Compound & System & Method & Remark & Core-level N 1s binding-energy shift (relative to N bonded to H and 2 C in gaseous imidazole) [eV] \\
\hline
dried amorphous SiO2, with strained, exposed Si and 1.4 free OH per nm² & N atom (bonded to H and 2 C) of intact adsorbed imidazole, coverage 0.69 per nm² & PBEsol ΔSCF on r2SCAN+rVV10 geometries & not checked against measurements; one small patch, and a learned potential made the glass; the surface is metastable, as it has a lower form & 1.71 \\